Calculated properties

Compound; Symmetry; System; Method; Result
layered LiCoO2; -; +1.5% (0001) biaxial strain, out-of-plane dimension fixed; PET-OMAD-S (machine-learned potential); "strain-induced change in total energy 5.199 meV/atom; avg. in-plane stress (+ = tension) 6.821 GPa"
rock-salt LiCl; Fm-3m; -3% biaxial strain in the (110) plane; PET-MAD-S 1.6 (machine-learned potential); "strain-induced change in total energy 7.437 meV/atom; avg. in-plane stress (+ = tension) -2.463 GPa"
rock-salt CaSe; -; under biaxial strain of -1% in the (001) plane; DFT (PBE); "strain-induced change in total energy 2.263 meV/atom; avg. in-plane stress (+ = tension) -1.244 GPa"
wurtzite GaN; #186; under biaxial strain of +0.8% in the (11-20) plane; PBE+D3; "strain-induced change in total energy 1.634 meV/atom; avg. in-plane stress (+ = tension) 2.951 GPa"
zinc-blende GaP; F-43m; +1.5% biaxial strain in the (001) plane, other dimensions held; MACE-MPA-0 (machine-learned potential); "strain-induced change in total energy 5.213 meV/atom; avg. in-plane stress (+ = tension) 2.600 GPa"
AlBNAs; R3m; +2.4% biaxial strain in the (10-10) plane, other dimensions held; PBEsol+D3; "strain-induced change in total energy 16.62 meV/atom; avg. in-plane stress (+ = tension) 8.775 GPa"
YNiSb; #216; under biaxial strain of +3.6% in the (001) plane; DFT (PBE); "strain-induced change in total energy 32.56 meV/atom; avg. in-plane stress (+ = tension) 6.223 GPa"
hexagonal close-packed Y; -; under biaxial strain of +0.75% in the (11-20) plane; MACE-MPA-0 (machine-learned potential); "strain-induced change in total energy 0.990 meV/atom; avg. in-plane stress (+ = tension) 0.648 GPa"
B3 ZnO; -; under biaxial strain of +4.5% in the (111) plane; DFT (PBEsol); "strain-induced change in total energy 34.80 meV/atom; avg. in-plane stress (+ = tension) 10.38 GPa"
c-BAs; -; under biaxial strain of +1.5% in the (001) plane; PET-OMat-S (machine-learned potential); "strain-induced change in total energy 5.189 meV/atom; avg. in-plane stress (+ = tension) 3.972 GPa"
zinc-blende GaSb; F-43m; +3% uniaxial strain along [001]; SevenNet-l3i5+D3(BJ) (machine-learned potential); "strain-induced change in total energy 2.590 meV/atom; longitudinal stress in uniaxial tension (+) or compression (−) 1.036 GPa"
B2 MgPd; -; under biaxial strain of -1% in the (001) plane; PET-OMAD-S (machine-learned potential); "strain-induced change in total energy -0.517 meV/atom; avg. in-plane stress (+ = tension) 0.472 GPa"
ordered Sc0.5Ga0.5N; #156; +3% (0001) biaxial strain, out-of-plane dimension fixed; DFT (PBE); "strain-induced change in total energy 23.67 meV/atom; avg. in-plane stress (+ = tension) 9.122 GPa"
NaCl-type SrS; -; under biaxial strain of +1.5% in the (111) plane; DFT (PBEsol); "strain-induced change in total energy 3.385 meV/atom; avg. in-plane stress (+ = tension) 1.366 GPa"
Nb2AlC MAX phase; -; under biaxial strain of -4.5% in the (10-10) plane; PET-OMat-S (machine-learned potential); "strain-induced change in total energy 68.21 meV/atom; avg. in-plane stress (+ = tension) -17.65 GPa"
CaF2; #225; ε_[001] = +0.5%, uniaxial; DFT (PBEsol); "strain-induced change in total energy 0.068 meV/atom; longitudinal stress in uniaxial tension (+) or compression (−) 0.719 GPa"
6H-SiC; P63mc; +2.4% biaxial strain in the (11-20) plane; GFN1-xTB (tight binding); "strain-induced change in total energy 17.83 meV/atom; avg. in-plane stress (+ = tension) 10.24 GPa"
α-GeTe; R3m; +1% biaxial strain in the (11-20) plane; CHGNet 0.3.0 (machine-learned potential); "strain-induced change in total energy 0.322 meV/atom; avg. in-plane stress (+ = tension) 0.179 GPa"
wurtzite ZnS; #186; under biaxial strain of -1% in the (0001) plane; Stillinger-Weber (force field); "strain-induced change in total energy 1.466 meV/atom; avg. in-plane stress (+ = tension) -1.251 GPa"
zinc-blende CdTe; #216; +2% (001) biaxial strain, out-of-plane dimension fixed; DFT (PBEsol); "strain-induced change in total energy 6.680 meV/atom; avg. in-plane stress (+ = tension) 1.607 GPa"
antifluorite Mg2Si; -; +3% [001] uniaxial strain, lateral dimensions fixed; PW91; "strain-induced change in total energy 6.758 meV/atom; longitudinal stress in uniaxial tension (+) or compression (−) 3.307 GPa"
CaGaSiH; #156; under biaxial strain of -3% in the (0001) plane; MACE-MPA-0 (machine-learned potential); "strain-induced change in total energy 15.56 meV/atom; avg. in-plane stress (+ = tension) -5.061 GPa"
cubic diamond (C); -; +1.6% [001] uniaxial strain, lateral dimensions fixed; PET-OMat-S (machine-learned potential); "strain-induced change in total energy 4.629 meV/atom; longitudinal stress in uniaxial tension (+) or compression (−) 15.98 GPa"
ordered AlAs0.5Sb0.5; #115; under biaxial strain of -2% in the (001) plane; DFT (PBE); "strain-induced change in total energy 6.449 meV/atom; avg. in-plane stress (+ = tension) -1.945 GPa"
ordered ZnS0.5Se0.5; #115; under biaxial strain of -3% in the (001) plane; PET-OMAD-S+D3(BJ) (machine-learned potential); "strain-induced change in total energy 9.964 meV/atom; avg. in-plane stress (+ = tension) -2.730 GPa"
Na2Te; Fm-3m; -3% uniaxial strain along [001], other dimensions held; r2SCAN meta-GGA; "strain-induced change in total energy 3.532 meV/atom; longitudinal stress in uniaxial tension (+) or compression (−) -0.888 GPa"
ordered In0.5Ga0.5N; #156; under biaxial strain of -3% in the (0001) plane; GFN1-xTB (tight binding); "strain-induced change in total energy 14.13 meV/atom; avg. in-plane stress (+ = tension) -5.314 GPa"
löllingite (FeAs2); -; +3% [100] uniaxial strain, lateral dimensions fixed; DFT (PBEsol); "strain-induced change in total energy 12.94 meV/atom; longitudinal stress in uniaxial tension (+) or compression (−) 9.262 GPa"
rorisite (CaFCl); -; under biaxial strain of -3% in the (001) plane; optB88-vdW; "strain-induced change in total energy 9.486 meV/atom; avg. in-plane stress (+ = tension) -3.027 GPa"
ceria (CeO2); Fm-3m; -2% biaxial strain in the (001) plane; r2SCAN meta-GGA; "strain-induced change in total energy 15.02 meV/atom; avg. in-plane stress (+ = tension) -8.585 GPa"
ordered Ge0.25Si0.75; #156; +1.6% (0001) biaxial strain, out-of-plane dimension fixed; PET-OMat-S (machine-learned potential); "strain-induced change in total energy 6.513 meV/atom; avg. in-plane stress (+ = tension) 3.029 GPa"
α-Ti; P63/mmc; +3% biaxial strain in the (0001) plane, other dimensions held; PET-OMat-S (machine-learned potential); "strain-induced change in total energy 23.87 meV/atom; avg. in-plane stress (+ = tension) 6.455 GPa"